When *RuCl2 + *H → *RuCl + *HCl on Ru(0001) is calculated with optB88-vdW//rev-vdW-DF2 (remark: the same calculation in rev-vdW-DF2 missed its lab check; only an estimate, as no saddle converged), the E_act vs. separately adsorbed reactants is 1.73 eV.
When the reaction Mo(acac)* + O* → Mo(CH3C(O)CHC(CH2)O)* + OH* on Mo(111) (acac: acetylacetonate) is calculated with RPBE//rev-vdW-DF2, the E_act vs. separately adsorbed reactants is 0.70 eV.